First-principles data

According to DFT (r2SCAN), Dy$_3$Pt$_2$Ga$_9$ (space group Immm) has a 11 component of the elastic stiffness tensor in Voigt notation of 180 GPa, a 12 component of the elastic stiffness tensor in Voigt notation of 61.2 GPa, a 13 component of the elastic stiffness tensor in Voigt notation of 66.1 GPa, a 22 component of the elastic stiffness tensor in Voigt notation of 148 GPa, a 23 component of the elastic stiffness tensor in Voigt notation of 63.3 GPa and a 33 component of the elastic stiffness tensor in Voigt notation of 207 GPa. At the r²SCAN+U+rVV10 level, InSnVF$_6$ (space group P1) shows a 11 component of the elastic stiffness tensor in Voigt notation of 25.5 GPa, a 12 component of the elastic stiffness tensor in Voigt notation of 11.3 GPa, a 13 component of the elastic stiffness tensor in Voigt notation of 15.1 GPa, a 22 component of the elastic stiffness tensor in Voigt notation of 74.3 GPa, a 23 component of the elastic stiffness tensor in Voigt notation of 27.2 GPa and a 33 component of the elastic stiffness tensor in Voigt notation of 58.3 GPa. At the DFT (r2SCAN) level, ScHf$_2$Fe (space group Cmcm) shows a 11 component of the elastic stiffness tensor in Voigt notation of 138 GPa, a 12 component of the elastic stiffness tensor in Voigt notation of 57.4 GPa, a 13 component of the elastic stiffness tensor in Voigt notation of 81.2 GPa, a 22 component of the elastic stiffness tensor in Voigt notation of 148 GPa, a 23 component of the elastic stiffness tensor in Voigt notation of 78.5 GPa and a 33 component of the elastic stiffness tensor in Voigt notation of 128 GPa. According to DFT (r2SCAN), Sr$_2$Ta$_2$O$_7$ (space group Cmcm) has a 11 component of the elastic stiffness tensor in Voigt notation of 362 GPa, a 12 component of the elastic stiffness tensor in Voigt notation of 76.2 GPa, a 13 component of the elastic stiffness tensor in Voigt notation of 112 GPa, a 22 component of the elastic stiffness tensor in Voigt notation of 190 GPa, a 23 component of the elastic stiffness tensor in Voigt notation of 68.0 GPa and a 33 component of the elastic stiffness tensor in Voigt notation of 261 GPa.